Task: estimate the r2SCAN+rVV10 result for K2InGaSn4 (P212121).
Answer: magnetic moment 0.00 μB per atom

Task: estimate the Boltzmann equation in PET-OMat, on a structure that the potential relaxed and DFT didn't result for tetragonal Ag₂ZnSiTe₄ (I4̄) (temperature: 300).
Answer: relative coherence contribution to the lattice thermal conductivity at 300 K (BTE, machine-learned potential) 8.39 %, relative weight of the four-phonon channel in the scattering of phonons that carry heat, from MLIP-based Boltzmann transport at 300 K 21.4 %, phonon MFP at 50% of cumulative κL at 300 K from the Boltzmann transport equation with an MLIP 69.5 nm, phonon thermal conductivity along a at 300 K from the BTE with MLIP force constants 1.04 W m-1 K-1, b-axis lattice thermal conductivity at 300 K (machine-learned interatomic potential, phonon BTE) 1.04 W m-1 K-1 and MLIP-based BTE lattice thermal conductivity along c at 300 K 1.03 W m-1 K-1

Task: estimate the HSE06 hybrid DFT result for Ag2ZnSiO4 (I-4).
Answer: computed Eg (direct) 2.53 eV

Q: What does HSE06 hybrid DFT give for Ta2VO6 (P42/mnm)?
A: The largest site-resolved magnetic moment is 2.18 μB, the spontaneous magnetization is 0.00 T and the energy change from FM to the most stable non-FM ordering is -7 meV per magnetic atom.

Task: estimate the r2SCAN+U result for monoclinic Gd₂CuTiO₆ (P2₁/m).
Answer: frequency of the softest optical mode at the Brillouin-zone center -39 1/cm

Task: estimate the HSE06 hybrid DFT result for rhombohedral Y₃InTe₆ (R3).
Answer: computed Eg (direct) 1.47 eV

Task: estimate the r2SCAN meta-GGA result for Mg3Sb2 (I41/acd).
Answer: ρ 3.57 g/cm3, E_compound − E_competing phases -122 meV per atom and energy of cohesion 2.56 eV per atom
Measurements on Mg3Sb2 (α, P-3m1) find a density of 4.088 g/cm³.

Task: estimate the r2SCAN meta-GGA result for Rb3PtIn (P-6m2).
Answer: magnetic moment 0.07 μB per atom

Q: What does r2SCAN meta-GGA give for BaZr2CoNiBiSb2 (P3m1)?
A: The ΔHf is -0.81 eV per atom.

Task: estimate the a model fitted to full electron-phonon transport (PBEsol, on bands fitted to HSE06's, with spin-orbit coupling) result for AlTe (R3m) (carriers: electrons).
Answer: (S²σ)_max for electrons 22 μW/(cm K²)

Q: What does r2SCAN+rVV10 give for a (0001)-oriented trigonal Li₂CeP₂ surface (P3̄m1)?
A: The VBM depth below vacuum is 3.84 eV.

Task: estimate the vdW-DF-cx result for 1T-NbS₂.
Answer: computed band gap Eg 0.00 eV
Measurements on NbS2 (2H, P63/mmc) find a band gap of 0 eV (a metal, no gap).

Task: estimate the r2SCAN+U result for tetragonal Mg₂Ni₄SiO₈ (I4/mmm).
Answer: ρ 5.13 g/cm3 and E_compound − E_competing phases 37 meV per atom

Q: What does r2SCAN+rVV10 give for tetragonal Sr₂Ag₄Nb₃O₁₀ (P4̄2m)?
A: The ρ is 6.27 g/cm3, the energy of cohesion is 5.82 eV per atom and the DOS(EF) is 0.08 per eV per atom.

Task: estimate the r2SCAN+U result for rhombohedral PbBiNiVO₆ (R3).
Answer: ρ 8.61 g/cm3 and E_compound − E_competing phases 126 meV per atom

Task: estimate the r2SCAN meta-GGA result for triclinic Bi₆RuO₁₂ (P1̄).
Answer: TD-DFT optical penetration depth δp at λ = 30.4 nm 16.4 nm, TD-DFT optical penetration depth δp at λ = 58.4 nm 12.6 nm, TDDFT reflectance at 30.4 nm 0.56 % and TDDFT reflectance at 58.4 nm 6.7 %